{"formula": "HCOOH* → COOH* + H* on Mo(110) precovered with 7.1 F/nm²", "case": "periodic surface cell of 1.12 square nanometres", "xc": "harmonic transition-state theory on optB88-vdW//rev-vdW-DF2", "remark": "the same calculation in rev-vdW-DF2 missed its lab check on clean surfaces' barriers; the layer rearranges into a higher form than its reference, and a lower one may exist; the barrier may be too high, as the path starts above the reactants' lowest state", "log10 of the forward rate constant in s⁻¹ (200 °C)": 8.2, "log10 of the forward rate constant in s⁻¹ (300 °C)": 9.2, "log10 of the forward rate constant in s⁻¹ (400 °C)": 9.8}
{"formula": "Ti5Si3 (pentatitanium trisilicide)", "sg": "P6_3/mcm", "case": "tungsten diffusion via vacancies, on the Ti sublattice, in a pair with one Ti vacancy", "xc": "RPBE on r2SCAN geometries", "remark": "not checked against measurements; activation energies built on it missed their lab check", "migration barrier (along [001]) [eV]": 2.91, "upper bound on the migration barrier (in all three dimensions) [eV]": 4.13, "top of the highest hop in which the guest moves (above the lowest guest-vacancy pair) [eV]": 2.84}
{"formula": "amorphous 5:1:3 indium-gallium-zinc oxide", "case": "Zn atom (bonded to 4 O; 3.24 Å from the defect) at interstitial H (charge -1; as a hydroxyl; nearest metals In at 2.4 Å, In at 2.6 Å, In at 2.6 Å, Ga at 2.7 Å and In at 3.0 Å)", "xc": "HSE06 on r2SCAN geometries", "remark": "such values missed their lab check; a learned potential made the glass; the structure isn't a minimum in HSE06; it may ionize in a larger cell; metals trap two of the electrons, and in HSE06 such forms are almost never as stable as charge +1", "quadrupole coupling C_Q of ⁶⁷Zn [MHz]": 17.9}
{"formula": "amorphous Ga-Zn mixed oxide with a molar Ga-to-Zn ratio of 1:1", "case": "H atom (neighbours Ga at 1.61 Å (which has 3 O), Zn at 1.86 Å (3 O); nearest O at 2.63 and 2.66 Å) at an O vacancy holding one H (charge 0; as H on metal; the missing O was bonded to 2 Ga and 2 Zn; nearest metals Ga at 1.8 Å, Ga at 1.8 Å, Zn at 2.3 Å, Zn at 2.3 Å and Zn at 3.5 Å)", "xc": "HSE06 on r2SCAN geometries", "remark": "not checked against measurements; a learned potential made the glass; this form is never the stable one in HSE06", "isotropic ¹H hyperfine coupling [MHz]": 71.1, "principal ¹H hyperfine value (smallest in size) [MHz]": 66.3, "principal ¹H hyperfine value (middle in size) [MHz]": 67.8, "principal ¹H hyperfine value (largest in size) [MHz]": 79.3}
{"formula": "electron-induced heterolysis In(OH)3 → In(OH)2⁺ + OH⁻ in the gas phase", "xc": "ωB97M-V//ωB97X-D3(BJ)", "remark": "not checked against measurements", "thermochemical threshold energy at 0 K [eV]": 9.51}
{"formula": "amorphous SiO2 with 4.1 OH/nm²", "case": "reaction O-H* + Si(OH)(OtBu)3 → O-Si(OtBu)3* + H2O (Si(OH)(OtBu)3 = tris(tert-butoxy)(hydroxy)silane), 1.45 nm² periodic slab, gas held at 10 Pa", "xc": "transition-state theory on rev-vdW-DF2//r2SCAN+rVV10", "remark": "this method missed its lab check on sticking probabilities; one patch of a glass that a learned potential made; the slab has a lower form; with estimated vibrations", "log10 of the net rate per site in s⁻¹, ignoring competing reactions (150 °C)": -6.1, "log10 of the net rate per site in s⁻¹, ignoring competing reactions (250 °C)": -5.0, "log10 of the net rate per site in s⁻¹, ignoring competing reactions (350 °C)": -4.8, "log10 of the net rate per site in s⁻¹, ignoring competing reactions (450 °C)": -4.5}
{"formula": "polar dissociation of an isolated SiI2 molecule to SiI⁺ and I⁻ by electron impact", "xc": "r2SCAN-D4//ωB97X-D3(BJ)", "remark": "not checked against measurements", "thermochemical threshold energy at 0 K [eV]": 7.20}
{"formula": "Si-substituted InAs (F-43m, 3.7% Si occupancy on the As site, 6.6×10²⁰ cm⁻³)", "case": "periodically repeated neutral impurity, at the pure host's r2SCAN+rVV10 lattice constants, SOC not included", "xc": "LAK on r2SCAN geometries", "remark": "not checked against measurements", "band velocity relative to the undoped band's (corrected for the array's band folding, at the Fermi surface)": 1, "spectral weight kept by the unfolded band (at the Fermi surface) [%]": 88, "share of the band on Si (at the Fermi surface) [%]": 6.4, "share of the band on the replaced atom before doping (at the Fermi surface) [%]": 2.7}
{"formula": "HF adsorbed on GaAs(100)-(2×2), ending in As-S pairs", "case": "molecular adsorption, coverage 0.78 nm⁻²", "xc": "HSE06-D3//r2SCAN+rVV10", "remark": "not checked against measurements", "adsorption energy (negative if bound) [eV]": -0.34}
{"formula": "NCCHO_ads on copper (111)", "xc": "detailed balance with unit sticking on optB88-vdW//rev-vdW-DF2", "remark": "the same calculation in rev-vdW-DF2 missed its lab check on binding energies", "log10 of the desorption rate constant in s⁻¹ (200 °C)": 10.2, "log10 of the desorption rate constant in s⁻¹ (300 °C)": 11.3, "log10 of the desorption rate constant in s⁻¹ (400 °C)": 12.1}
{"formula": "TaSi2 (tantalum disilicide)", "sg": "P6_222", "case": "ideal stoichiometry", "xc": "PBEsol + transition-state theory with r2SCAN vibrations", "remark": "the same calculation in r2SCAN missed its lab check on diffusion in compounds; a lower path may exist", "Arrhenius activation energy at 300 °C of the net-transport (not tracer) diffusivity of whole formula units (along c) [eV]": 5.57, "log10 of the net-transport (not tracer) diffusivity of whole formula units in cm²/s at 100 °C (along c)": -75.3, "log10 of the net-transport (not tracer) diffusivity of whole formula units in cm²/s at 300 °C (along c)": -49.1, "log10 of the net-transport (not tracer) diffusivity of whole formula units in cm²/s at 400 °C (along c)": -41.8}
{"formula": "gas-phase dissociation Hdmae → (CH3)2NCH2CH2 + OH", "case": "parent molecule: 2-dimethylaminoethanol", "xc": "PBE0-D3(BJ)//ωB97X-D3(BJ)", "remark": "not checked against measurements", "bond dissociation energy at 0 K [eV]": 3.95}
{"formula": "amorphous Si3N4 with 4.3 NH2 and 4.3 NH per nm²", "case": "reaction MoCl5 → MoCl5* (in which the surface's Si-N bond parts), 1.16 nm² cell, gas at 10 Pa", "xc": "transition-state theory on rev-vdW-DF2//r2SCAN+rVV10", "remark": "this method missed its lab check on sticking probabilities; includes a surface proton's move; its edge-sharing tetrahedra may be unusually reactive; one patch of a glass that a learned potential made; the product can fall back, so it assumes a further step that takes 1 s; the slab has a lower form; with estimated vibrations", "log10 of the net rate per site in s⁻¹, ignoring competing reactions (150 °C)": -8.8, "log10 of the net rate per site in s⁻¹, ignoring competing reactions (250 °C)": -7.1, "log10 of the net rate per site in s⁻¹, ignoring competing reactions (350 °C)": -5.9, "log10 of the net rate per site in s⁻¹, ignoring competing reactions (450 °C)": -5.2}
{"formula": "As_Rh substitutional defect 3.3 Å beneath the Si-terminated MnP-type RhSi(011) surface", "case": "cell edges b₀ < a₀ < c₀", "xc": "r2SCAN+rVV10 on rescaled rev-vdW-DF2 geometries", "remark": "the same calculation in rev-vdW-DF2 missed its lab check on pure metals; a whole plane shifted sideways, so it may depend on the slab's size", "substitution energy (As taken from gaseous AsH3 minus 3/2 H2, Rh returned to solid Rh) [eV]": 2.70}
{"formula": "amorphous Ga-Zn mixed oxide with a molar Ga-to-Zn ratio of 2:1", "case": "O atom (neighbours Ga at 1.82 Å (which has 4 O), Zn at 1.93 Å (4 O), Zn at 1.94 Å (4 O)), defect-free quenched configuration #2", "xc": "LAK ΔSCF on r2SCAN geometries", "remark": "not checked against measurements; a learned potential made the glass", "core-level O 1s binding-energy shift (relative to its element's mean in the defect-free film) [eV]": -0.26}
{"formula": "gaseous NiOBr", "case": "name: bromooxonickel", "xc": "ωB97M-V//ωB97X-D3(BJ)", "Ni 3d share of the extra electron's orbital in the relaxed anion [%]": 69, "Ni 4s share of the extra electron's orbital in the relaxed anion [%]": 21, "O 2p share of the extra electron's orbital in the relaxed anion [%]": 10, "root-mean-square radius of the extra electron's orbital in the relaxed anion [Å]": 1.1}
{"formula": "wurtzite aluminum nitride", "sg": "P6_3mc", "case": "complex formed by a germanium-on-aluminum substitution and an oxygen-on-nitrogen substitution, lowest-energy structure taken separately for each charge", "xc": "r²SCAN", "remark": "not checked against measurements", "relaxation volume (charge 0) [Å³]": 5.8, "slope of the formation energy with tensile biaxial strain in the (001) plane (charge 0) [meV/%]": -127, "slope of the formation energy with tensile strain under uniaxial stress along [100] (charge 0, minimum over orientations) [meV/%]": -76, "slope of the formation energy with tensile strain under uniaxial stress along [100] (charge 0, maximum over orientations) [meV/%]": 17}
{"formula": "c-silicon", "case": "complex formed by a substitutional zinc atom and a substitutional zinc atom, charge 0, spin 1, about D3d symmetry, nucleus: Zn with 3 Si at 2.38 Å and 1 Zn at 2.80 Å, part of the defect, 2.38 Å from the atom with the most spin, mean of 2 alike", "xc": "r2SCAN on HSE06 geometries", "remark": "the ground state is unsure; probably depends on the cell's size; the isotropic part lacks core polarization", "isotropic ⁶⁷Zn hyperfine coupling a [MHz]": -10.9, "axial ⁶⁷Zn hyperfine coupling b (A∥ = a + 2b) [MHz]": -2.78}
{"formula": "the aqueous equilibrium [Sb(OH)3] + C6H8O7 ⇌ [Sb(C6H6O7)(OH)] + 2 H2O", "case": "ligand, in any protonation state: citrate", "xc": "LC-ωPBE-D3(BJ)/SMD//B3LYP-D4 with no outer waters", "remark": "not checked against measurements, and ωB97M-V/SMD's mean absolute error on binding constants is 8.1 log units", "log10 of the equilibrium constant at 25 °C": 5.7}
{"formula": "Gd_Al at the 180° domain wall parallel to (11-20) in hexagonal wurtzite AlN", "case": "armchair-type IDB, defect with net charge 0e, defect coverage of one per 107 Å², planar wall displacement", "xc": "LDA on r2SCAN+rVV10 geometries", "remark": "not checked against measurements", "barrier for the wall to step through the defect (easier direction) [eV]": 1.751, "barrier for the wall to step through the defect (harder direction) [eV]": 1.751, "highest overall climb for the wall to pass the defect (easier direction) [eV]": 2.061, "highest overall climb for the wall to pass the defect (harder direction) [eV]": 2.061, "barrier for the same area of wall without the defect [eV]": 1.946}
{"formula": "H2O2-induced Ge–Si bond oxidation in aqueous medium for a cluster mimicking SiGe beneath a native oxide film (Ge(OSiH3)2(SiH3)-SiH3)", "case": "microsolvated by 3 additional H2O, c(etchant) = 1 mol/L, oxidation in multiple steps", "xc": "ωB97M-V/C-PCM//B3LYP-D4", "remark": "this method missed its lab check; the change with temperature is unreliable; ωB97M-V's barriers for Ge and SiGe are far above those from measured etch rates", "log10 of the Eyring rate per bond in s⁻¹ (80 °C, 1 mol/L of etchant)": -3.3}
{"formula": "NH adsorbed at the hydroxylated (001) surface of anatase TiO2, with a terminal OH density of 4.7 nm⁻²", "case": "coverage 0.78 per nm², reacted: NH2 (with H from the surface, on O)", "xc": "r2SCAN+rVV10", "remark": "not checked against measurements; the real surface's reconstruction is left out; other products may be lower", "reactive adsorption energy from the gas (negative if exothermic) [eV]": -2.13}
{"formula": "a free-standing (111) film of 5 cation layers cut from polar orthorhombic (Pca21) Hf0.5Zr0.5O2", "case": "polar axis c, Hf and Zr in alternate planes, with 3 H2O taken up on each face per 45 Å² cell", "xc": "r2SCAN on r2SCAN+rVV10 geometries", "remark": "not checked against measurements", "energy of the crystal that it was cut from relative to the bulk monoclinic (P21/c) phase [meV per cation]": 54.6}
{"formula": "amorphous silicon oxycarbide with 9% C and no H (modelled as Si42C10O64)", "case": "reaction Si-C + NH3 → Si-NH2 + H-C of one molecule with one Si-C bond, at one 2.05 Å bond picked for a low transition state, with the attacked Si bonded to 2 O and 2 C, and the leaving C to 4 Si at angles of 100°, 101° and 113° to the bond", "xc": "r2SCAN+rVV10", "remark": "the glass is a bond-switching model", "zero-point correction to the energy of the molecule beside the bond before it reacts (relative to the free gas and the empty glass) [eV]": 0.15, "zero-point correction to the transition-state energy (relative to the free gas and the empty glass) [eV]": 0.05, "zero-point correction to the reaction energy (from the free gas and the empty glass) [eV]": 0.14}